rev-vdW-DF2 run on NH3 adsorbed on Rh(111) already carrying 11.9 F adatoms per square nanometre, in-plane cell area 1.01 nm² finished: shortest adsorbate-to-substrate N–Rh bond distance = 2.08 Å, N–H bond distance in the adsorbate = 1.03 Å